Calculations on NaBaAgGeSe4 (space group I-4) with HISS yield a theoretical band gap of 2.38 eV.

Calculations on Mg6SSe2Te3 (space group Pm, monoclinic) ((100) plane strained biaxially by -2.4%) with MN15-L yield a theoretical direct gap Eg,dir of 2.379 eV.